Simulation summary

r2SCAN predicts that the 193Ir Mössbauer parameters of ScIr4ZnGa2 (space group P4/mmm) has an isomeric shift of iridium referred to Ir metal of -0.85 mm/s.
r²SCAN+rVV10 predicts that BaAg2SnTe3Se (space group P1) has a volume of 32.1 A^3/atom.
r2SCAN predicts that Sr2NiPt (space group Amm2) has an imaginary part of the dielectric constant due to interband transitions at 0.5 eV of 34, an imaginary part of the dielectric constant due to interband transitions at 0.75 eV of 22, an imaginary part of the dielectric constant due to interband transitions at 1 eV of 18, an imaginary part of the dielectric constant due to interband transitions at 1.25 eV of 17, an imaginary part of the dielectric constant due to interband transitions at 1.5 eV of 14 and an imaginary part of the dielectric constant due to interband transitions at 2 eV of 12.
r2SCAN predicts that Zr3AuO (space group Cmcm) has an electronic density of states N(EF) with SO coupling of 0.63 per eV per atom.